Simulation summary

Calculations on electrons in CoP₃ skutterudite with r²SCAN + spin-orbit coupling (remark: The undoped crystal's own electrons and holes change the coefficient by 10 μV/K or more up to 10²⁰ per cm³ at 300 K, up to 10²¹ at 600 K and up to 10²¹ at 900 K, and the second set's often at heavier doping and lower temperature too. Those values, of which some even have their sign reversed, hang on the overlap, and on giving electrons and holes the same relaxation time. r2SCAN can close a real gap. HSE06 gives these bands a gap of 0.17 eV) yield a Seebeck coefficient at 900 K (doping 1e+18 per cm³) of 11 μV/K, a Seebeck coefficient at 900 K (doping 1e+19 per cm³) of 4 μV/K, a Seebeck coefficient at 900 K (doping 1e+20 per cm³) of -59 μV/K and a Seebeck coefficient at 900 K (doping 1e+21 per cm³) of -171 μV/K.

With r²SCAN + spin-orbit coupling, we obtain for electrons in monoclinic Sn₂Zn₂As₃N (space group C2) (remark: The undoped crystal's own electrons and holes change the coefficient by 10 μV/K or more up to 10¹⁸ per cm³ at 300 K, up to 10¹⁹ at 600 K and up to 10¹⁹ at 900 K, and the second set's often at heavier doping and lower temperature too. Those values hang on the gap, and on giving electrons and holes the same relaxation time. r2SCAN usually makes a gap too narrow. HSE06 gives these bands a gap of 0.27 eV) a Seebeck coefficient at 900 K (doping 1e+18 per cm³) of -54 μV/K, a Seebeck coefficient at 900 K (doping 1e+19 per cm³) of -86 μV/K and a Seebeck coefficient at 900 K (doping 1e+20 per cm³) of -108 μV/K.

Calculations on holes in monoclinic ScAgSrSe₃ (space group P2₁/m) with r²SCAN + spin-orbit coupling (remark: The undoped crystal's own electrons and holes change the coefficient by 10 μV/K or more up to 10¹⁸ per cm³ at 900 K, and the second set's often at heavier doping and lower temperature too. Those values hang on the gap, and on giving electrons and holes the same relaxation time. r2SCAN usually makes a gap too narrow. HSE06 gives these bands a gap of 1.40 eV) yield a Seebeck coefficient at 900 K (doping 1e+18 per cm³) of 424 μV/K, a Seebeck coefficient at 900 K (doping 1e+19 per cm³) of 428 μV/K, a Seebeck coefficient at 900 K (doping 1e+20 per cm³) of 239 μV/K and a Seebeck coefficient at 900 K (doping 1e+21 per cm³) of 82 μV/K.

With HSE06 + spin-orbit coupling, we obtain for electrons in orthorhombic Cu₂SiSe₃ (space group Cmc2₁) a Seebeck coefficient at 900 K (doping 1e+18 per cm³) of -656 μV/K, a Seebeck coefficient at 900 K (doping 1e+19 per cm³) of -458 μV/K, a Seebeck coefficient at 900 K (doping 1e+20 per cm³) of -270 μV/K and a Seebeck coefficient at 900 K (doping 1e+21 per cm³) of -109 μV/K.

With HSE06 + spin-orbit coupling, we obtain for electrons in tetragonal Sn₂InBr₅ (space group I4/mcm) a Seebeck coefficient at 900 K (doping 1e+18 per cm³) of -634 μV/K, a Seebeck coefficient at 900 K (doping 1e+19 per cm³) of -437 μV/K, a Seebeck coefficient at 900 K (doping 1e+20 per cm³) of -247 μV/K and a Seebeck coefficient at 900 K (doping 1e+21 per cm³) of -106 μV/K.

With r²SCAN + spin-orbit coupling, we obtain for electrons in tetragonal Al₂CuAgSe₄ (space group I-42m) a Seebeck coefficient at 900 K (doping 1e+18 per cm³) of -410 μV/K, a Seebeck coefficient at 900 K (doping 1e+19 per cm³) of -222 μV/K and a Seebeck coefficient at 900 K (doping 1e+20 per cm³) of -83 μV/K.

With HSE06 + spin-orbit coupling, we obtain for electrons in monoclinic Bi₃O₄F (space group P2/c) a Seebeck coefficient at 900 K (doping 1e+18 per cm³) of -620 μV/K, a Seebeck coefficient at 900 K (doping 1e+19 per cm³) of -424 μV/K, a Seebeck coefficient at 900 K (doping 1e+20 per cm³) of -241 μV/K and a Seebeck coefficient at 900 K (doping 1e+21 per cm³) of -111 μV/K.

With r²SCAN + spin-orbit coupling, we obtain for holes in GaGeAsSe (space group P3m1) (remark: The undoped crystal's own electrons and holes change the coefficient by 10 μV/K or more up to 10¹⁸ per cm³ at 900 K, and the second set's often at heavier doping and lower temperature too. Those values hang on the gap, and on giving electrons and holes the same relaxation time. r2SCAN usually makes a gap too narrow. HSE06 gives these bands a gap of 1.10 eV) a Seebeck coefficient at 900 K (doping 1e+18 per cm³) of 265 μV/K, a Seebeck coefficient at 900 K (doping 1e+19 per cm³) of 344 μV/K and a Seebeck coefficient at 900 K (doping 1e+20 per cm³) of 168 μV/K.

Calculations on electrons in InAlN2 (space group Pmc21) with r²SCAN + spin-orbit coupling yield a Seebeck coefficient at 900 K (doping 1e+18 per cm³) of -437 μV/K, a Seebeck coefficient at 900 K (doping 1e+19 per cm³) of -245 μV/K and a Seebeck coefficient at 900 K (doping 1e+20 per cm³) of -92 μV/K.

With HSE06 + spin-orbit coupling, we obtain for holes in orthorhombic Ta₃LaSr₂O₁₁ (space group Immm) a Seebeck coefficient at 900 K (doping 1e+18 per cm³) of 782 μV/K, a Seebeck coefficient at 900 K (doping 1e+19 per cm³) of 584 μV/K, a Seebeck coefficient at 900 K (doping 1e+20 per cm³) of 387 μV/K and a Seebeck coefficient at 900 K (doping 1e+21 per cm³) of 201 μV/K.

With HSE06 + spin-orbit coupling, we obtain for holes in ZrCuSiAs-type ZnLaAsO a Seebeck coefficient at 900 K (doping 1e+18 per cm³) of 657 μV/K, a Seebeck coefficient at 900 K (doping 1e+19 per cm³) of 462 μV/K, a Seebeck coefficient at 900 K (doping 1e+20 per cm³) of 272 μV/K and a Seebeck coefficient at 900 K (doping 1e+21 per cm³) of 107 μV/K.

Calculations on electrons in rhombohedral TbH₂Br (space group R-3m) with r²SCAN + spin-orbit coupling yield a Seebeck coefficient at 900 K (doping 1e+18 per cm³) of -792 μV/K, a Seebeck coefficient at 900 K (doping 1e+19 per cm³) of -594 μV/K, a Seebeck coefficient at 900 K (doping 1e+20 per cm³) of -397 μV/K and a Seebeck coefficient at 900 K (doping 1e+21 per cm³) of -207 μV/K.

With r²SCAN + spin-orbit coupling, we obtain for electrons in In2TeO6 (space group P321) a Seebeck coefficient at 900 K (doping 1e+18 per cm³) of -456 μV/K, a Seebeck coefficient at 900 K (doping 1e+19 per cm³) of -262 μV/K and a Seebeck coefficient at 900 K (doping 1e+20 per cm³) of -101 μV/K.

With HSE06 + spin-orbit coupling, we obtain for holes in BiB2O4F (space group P32) a Seebeck coefficient at 900 K (doping 1e+18 per cm³) of 853 μV/K, a Seebeck coefficient at 900 K (doping 1e+19 per cm³) of 655 μV/K, a Seebeck coefficient at 900 K (doping 1e+20 per cm³) of 456 μV/K and a Seebeck coefficient at 900 K (doping 1e+21 per cm³) of 256 μV/K.

With r²SCAN + spin-orbit coupling, we obtain for electrons in tetragonal PtNa₂H₄ (space group I4/mmm) a Seebeck coefficient at 900 K (doping 1e+18 per cm³) of -566 μV/K, a Seebeck coefficient at 900 K (doping 1e+19 per cm³) of -369 μV/K and a Seebeck coefficient at 900 K (doping 1e+20 per cm³) of -183 μV/K.

Calculations on holes in Cd4ZnSe5 (space group R3m) with r²SCAN + spin-orbit coupling (remark: The undoped crystal's own electrons and holes change the coefficient by 10 μV/K or more up to 10¹⁸ per cm³ at 900 K, and the second set's often at heavier doping and lower temperature too. Those values hang on the gap, and on giving electrons and holes the same relaxation time. r2SCAN usually makes a gap too narrow. HSE06 gives these bands a gap of 1.45 eV) yield a Seebeck coefficient at 900 K (doping 1e+18 per cm³) of 635 μV/K, a Seebeck coefficient at 900 K (doping 1e+19 per cm³) of 466 μV/K, a Seebeck coefficient at 900 K (doping 1e+20 per cm³) of 278 μV/K and a Seebeck coefficient at 900 K (doping 1e+21 per cm³) of 130 μV/K.

Calculations on electrons in monoclinic HgAg₂GeTe₃Se (space group Cm) with HSE06 + spin-orbit coupling yield a Seebeck coefficient at 900 K (doping 1e+18 per cm³) of -226 μV/K, a Seebeck coefficient at 900 K (doping 1e+19 per cm³) of -270 μV/K and a Seebeck coefficient at 900 K (doping 1e+20 per cm³) of -151 μV/K.

With r²SCAN + spin-orbit coupling, we obtain for electrons in 2H-SnS₂ a Seebeck coefficient at 900 K (doping 1e+18 per cm³) of -707 μV/K, a Seebeck coefficient at 900 K (doping 1e+19 per cm³) of -509 μV/K, a Seebeck coefficient at 900 K (doping 1e+20 per cm³) of -312 μV/K and a Seebeck coefficient at 900 K (doping 1e+21 per cm³) of -130 μV/K.

With r²SCAN + spin-orbit coupling, we obtain for electrons in KTl (space group P63/mmc) (remark: The undoped crystal's own electrons and holes change the coefficient by 10 μV/K or more up to 10¹⁹ per cm³ at 300 K, up to 10²⁰ at 600 K and up to 10²⁰ at 900 K, and the second set's often at heavier doping and lower temperature too. Those values, of which some even have their sign reversed, hang on the overlap, and on giving electrons and holes the same relaxation time. r2SCAN can close a real gap. HSE06 gives these bands no gap) a Seebeck coefficient at 900 K (doping 1e+18 per cm³) of -2 μV/K, a Seebeck coefficient at 900 K (doping 1e+19 per cm³) of -7 μV/K, a Seebeck coefficient at 900 K (doping 1e+20 per cm³) of -56 μV/K and a Seebeck coefficient at 900 K (doping 1e+21 per cm³) of -131 μV/K.

Calculations on holes in orthorhombic AlInS₃ (space group Cmc2₁) with HSE06 + spin-orbit coupling yield a Seebeck coefficient at 900 K (doping 1e+18 per cm³) of 809 μV/K, a Seebeck coefficient at 900 K (doping 1e+19 per cm³) of 611 μV/K, a Seebeck coefficient at 900 K (doping 1e+20 per cm³) of 413 μV/K and a Seebeck coefficient at 900 K (doping 1e+21 per cm³) of 223 μV/K.

With r²SCAN + spin-orbit coupling, we obtain for holes in orthorhombic GaLaO₃ (space group Imma) a Seebeck coefficient at 900 K (doping 1e+18 per cm³) of 869 μV/K, a Seebeck coefficient at 900 K (doping 1e+19 per cm³) of 671 μV/K, a Seebeck coefficient at 900 K (doping 1e+20 per cm³) of 473 μV/K and a Seebeck coefficient at 900 K (doping 1e+21 per cm³) of 275 μV/K.

With r²SCAN + spin-orbit coupling, we obtain for electrons in rhombohedral TbKS₂ (space group R-3m) a Seebeck coefficient at 900 K (doping 1e+18 per cm³) of -682 μV/K, a Seebeck coefficient at 900 K (doping 1e+19 per cm³) of -484 μV/K, a Seebeck coefficient at 900 K (doping 1e+20 per cm³) of -289 μV/K and a Seebeck coefficient at 900 K (doping 1e+21 per cm³) of -119 μV/K.

Calculations on holes in BiScTe3 (space group R3m) with r²SCAN + spin-orbit coupling (remark: The undoped crystal's own electrons and holes change the coefficient by 10 μV/K or more up to 10¹⁹ per cm³ at 300 K, up to 10¹⁹ at 600 K and up to 10²⁰ at 900 K, and the second set's often at heavier doping and lower temperature too. Those values hang on the gap, and on giving electrons and holes the same relaxation time. r2SCAN usually makes a gap too narrow. HSE06 gives these bands a gap of 0.03 eV) yield a Seebeck coefficient at 900 K (doping 1e+18 per cm³) of 33 μV/K, a Seebeck coefficient at 900 K (doping 1e+19 per cm³) of 60 μV/K, a Seebeck coefficient at 900 K (doping 1e+20 per cm³) of 160 μV/K and a Seebeck coefficient at 900 K (doping 1e+21 per cm³) of 77 μV/K.

With r²SCAN + spin-orbit coupling, we obtain for holes in trigonal TiCaTeO₆ (space group P312) (remark: The holes are so heavy that they may hop rather than move in bands, which the calculation assumes) a Seebeck coefficient at 900 K (doping 1e+18 per cm³) of 872 μV/K, a Seebeck coefficient at 900 K (doping 1e+19 per cm³) of 674 μV/K, a Seebeck coefficient at 900 K (doping 1e+20 per cm³) of 475 μV/K and a Seebeck coefficient at 900 K (doping 1e+21 per cm³) of 277 μV/K.